Ca2ScZrBi4 [P2/m] was studied in r2SCAN+rVV10, where its zz component of the Sc electric-field-gradient tensor in its principal axis system equals -0.70 ×10²¹ V/m², its (V$_{xx}$ − V$_{yy}$)/V$_{zz}$ at the Sc site equals 0.56, its magnitude of C$_{Q}$(Sc) equals 3.71 MHz, its position of the highest-frequency peak in the scandium NQR spectrum equals 0.769 MHz, its zz component of the Zr electric-field-gradient tensor in its principal axis system equals -1.50 ×10²¹ V/m² and its (V$_{xx}$ − V$_{yy}$)/V$_{zz}$ at the Zr site equals 0.97. La$_{15}$Mg$_{4}$In [P4/mmm, no. 123] was studied in DFT-r2SCAN, where its interband contribution to ε$_{2}$ at 3 eV equals 7.6 and its interband contribution to ε$_{2}$ at 5 eV equals 4.8. CuAu$_{2}$Ga$_{2}$ [Cmc2$_{1}$, no. 36] was studied in DFT-r2SCAN, where its calculated band gap with SOC equals 0.00 eV. Within r2SCAN+rVV10, C$_{12}$H$_{18}$N$_{4}$O$_{6}$ [P2$_{1}$/c, no. 14] is found to have a hull distance of 326 meV atom⁻¹, a cohesive energy of the solid of 4.53 eV/atom and a volumetric mass density of 1.45 g cm⁻³. Within DFT-r2SCAN, TlCu$_{2}$MnS$_{4}$ [I-42m, no. 121] is found to have a mean atoms-in-molecules (AIM) basin volume for Tl of 23.3 Å^3, a mean atoms-in-molecules (AIM) basin volume for Cu of 13.6 Å^3, a mean atoms-in-molecules (AIM) basin volume for Mn of 13.3 Å^3 and a mean atoms-in-molecules (AIM) basin volume for S of 25.0 Å^3. Within r2SCAN+rVV10, MnSn$_{4}$Se$_{5}$ [I4, no. 79] is found to have an average spin moment per Mn atom including induced moments of 5 Bohr magnetons. Within r2SCAN shifted to the HSE06 gap + SOC, TlAg$_{2}$SbCl$_{6}$ [R-3, no. 148] is found to have a direct optical absorption onset E$_{onset}$ at 1 μm⁻¹ of 3.24 eV, a calculated absorption onset relative to the band gap of 0.17 eV, a direct optical absorption onset E$_{onset}$ at 10 μm⁻¹ of 3.34 eV, an absorption coefficient at 589 nm from direct transitions of 0.00 per μm and an ideal solar cell efficiency for a 0.5 μm thick absorber with direct absorption only of 2.4 %. HfZrPt$_{4}$Al$_{2}$ [P-6m2, no. 187] was studied in DFT-r2SCAN, where its Hf 5d contribution to N(E$_{F}$) in states per eV per Hf atom equals 0.70, its Zr 4d contribution to N(E$_{F}$) in states per eV per Zr atom equals 0.74, its Pt 5d contribution to N(E$_{F}$) in states per eV per Pt atom equals 0.17 and its Al 3p contribution to N(E$_{F}$) in states per eV per Al atom equals 0.55. Within DFT-r2SCAN, Ag$_{6}$CuF$_{8}$ [C2/m, no. 12] is found to have a volume magnetization μ$_{0M}$ of 0.055 T. Within DFT-r2SCAN, ScNb [P2$_{1}$/m, no. 11] is found to have a 400–700 nm absorption cross section per volume of a sphere in water in the small-particle limit of 11 μm²/μm³ and a 700–1350 nm absorption cross section per volume of a sphere in water in the small-particle limit of 3.3 μm²/μm³. Within r2SCAN+rVV10, La$_{6}$RuSe$_{5}$ [C2/m, no. 12] is found to have a volume magnetization μ$_{0M}$ of 0.045 T and a degree of spin polarisation at the Fermi energy of -12 %. Within r2SCAN+rVV10 shifted to the HSE06 gap, Ba2SrBi2 [P-3m1] is found to have a calculated absorption onset relative to the band gap of 0.51 eV, a direct optical absorption onset E$_{onset}$ at 10 μm⁻¹ of 1.42 eV, an absorption coefficient at 589 nm from direct transitions of 21 per μm and an ideal solar cell efficiency for a 0.5 μm thick absorber with direct absorption only of 13.2 %.